We ran revPBE on MgCoTe2 (magnesium cobalt telluride) (P-4m2, no. 115) (remark: not the ground state; doubtful) and found that its DOS spin polarization near EF is -30.62 %, its Hill-averaged shear modulus GH is 13.50 GPa, its Young's modulus E in the Hill approximation is 36.16 GPa, its elastic constant C11 is 61.93 GPa, its elastic constant C12 is 21.06 GPa and its elastic constant C13 is 30.69 GPa.